DFT results

We ran DFT-r2SCAN on Cu$_{2}$ZnGeSe$_{2}$S$_{2}$ (space group Fmm2) and found that its nearest neighbours (Cu–S) is 2.27 Å, its nearest neighbours (Ge–S) is 2.29 Å, its nearest neighbours (Zn–S) is 2.37 Å and its nearest neighbours (Ge–Se) is 2.38 Å.

When BaMg6Ag4 (space group P-6m2) is calculated with DFT-r2SCAN, the nearest neighbours (Mg–Ag) is 2.75 Å and the nearest neighbours (Ba–Mg) is 3.64 Å.